According to r2SCAN, the (100) facet of AuAgO2 (P21/c, No. 14) has a surface energy of 1.04 J/m2.
According to r2SCAN, the (10-12) surface of CaAs2O6 (P-31m) has a surface energy of 0.95 J/m2.
According to r2SCAN+U, the (011) surface of MnSiO3 (P21/c) has a surface energy of 1.11 J/m2.
At the r2SCAN level, the (110) facet of Cu2YLaO2Se2 (P4mm, No. 99) shows a surface energy of 1.06 J/m2.
According to r2SCAN, the (10-11) facet of Pt3Mg (R-3m, No. 166) (remark: perhaps lowered by a distortion) has a surface energy of 1.33 J/m2.
According to r2SCAN, the (0001) facet of Bi2Sn8HgIr7Rh2 (R-3m, No. 166) (another cut) has a surface energy of 0.35 J/m2.
According to r2SCAN, the (100) facet of ferroelectric KDP (potassium dihydrogen phosphate) has a surface energy of 0.34 J/m2.
According to r2SCAN, the (0001) surface of PbMg3Ti4O12 (R-3) has a surface energy of 0.03 J/m2.
According to r2SCAN+rVV10, the (001) facet of vanadyl molybdate (VMoO5) (P4/n, No. 85) has a surface energy of 0.36 J/m2.
According to r2SCAN, the (100) facet of SnHfO4 (Pmmm, No. 47) has a surface energy of 1.36 J/m2.
At the r2SCAN level, the (-125) facet of Mg5Sb4O15 (P1, No. 1) (remark: may be polar) shows a surface energy of 1.59 J/m2.
According to r2SCAN+rVV10, the (111) facet of AlGaInOs (Pmn21, No. 31) (remark: may be polar) has a surface energy of 1.59 J/m2.